First-principles data

According to HSE06, GdBi2AuO6 (P2/m) has a theoretical smallest direct band-gap energy E_g,dir of 2.50 eV and a theoretical E_g^SOC of 2.16 eV. At the HSE06 level, SrMnZrN3 (P21/m) shows a theoretical smallest direct band-gap energy E_g,dir of 1.29 eV. At the HSE06 level, FeSn3Se (Pm-3m) shows a theoretical smallest direct band-gap energy E_g,dir of 1.37 eV, a theoretical E_g^SOC of 0.81 eV and a theoretical SOC-corrected minimum direct gap of 1.39 eV. According to HSE06, Sr2MnO4 (P21/c) has a theoretical smallest direct band-gap energy E_g,dir of 2.47 eV. At the HSE06 level, KSb(CO3)2 (C2/c) shows a theoretical smallest direct band-gap energy E_g,dir of 5.87 eV, a theoretical E_g^SOC of 5.75 eV and a theoretical SOC-corrected minimum direct gap of 5.79 eV. According to HSE06, La3MoO7 (Cmcm) has a theoretical smallest direct band-gap energy E_g,dir of 1.45 eV. According to HSE06, C12H12N2O2S2 (P21/c) has a theoretical smallest direct band-gap energy E_g,dir of 3.83 eV and a theoretical E_g^SOC of 3.83 eV. At the HSE06 level, ZnGaON (Pca21) shows a theoretical smallest direct band-gap energy E_g,dir of 2.68 eV and a theoretical E_g^SOC of 2.68 eV. According to HSE06, CsRb3Cd2Ge2 (Pm) has a theoretical smallest direct band-gap energy E_g,dir of 0.61 eV and a theoretical E_g^SOC of 0.56 eV. At the r2SCAN level, Ag2Cr3NbS8 (C2) shows a theoretical smallest direct band-gap energy E_g,dir of 0.17 eV. At the HSE06 level, RbSb2(C2O4)F5 (P212121) shows a theoretical smallest direct band-gap energy E_g,dir of 4.70 eV, a theoretical E_g^SOC of 4.61 eV and a theoretical SOC-corrected minimum direct gap of 4.68 eV. At the HSE06 level, orthorhombic perovskite BaPbO3 shows a theoretical smallest direct band-gap energy E_g,dir of 0.50 eV, a theoretical E_g^SOC of 0.48 eV and a theoretical SOC-corrected minimum direct gap of 0.48 eV. According to HSE06, ThCN (C2/m) has a theoretical smallest direct band-gap energy E_g,dir of 2.91 eV, a theoretical E_g^SOC of 2.30 eV and a theoretical SOC-corrected minimum direct gap of 2.91 eV. According to HSE06, CrVI4 (P-1) has a theoretical smallest direct band-gap energy E_g,dir of 2.21 eV and a theoretical E_g^SOC of 2.16 eV. According to HSE06, C5H13ClN2O (P21) has a theoretical smallest direct band-gap energy E_g,dir of 6.79 eV and a theoretical E_g^SOC of 6.74 eV. At the HSE06 level, Cs2RbIrO6 (Fm-3m) shows a theoretical smallest direct band-gap energy E_g,dir of 1.57 eV, a theoretical E_g^SOC of 1.49 eV and a theoretical SOC-corrected minimum direct gap of 1.51 eV.